First-principles data

| crystal | symmetry | case | theory | calculated band-gap energy [eV] |
|---|---|---|---|---|
| ZrWO5 | I4mm | at 20 GPa | HSE06@PBE | 3.4 |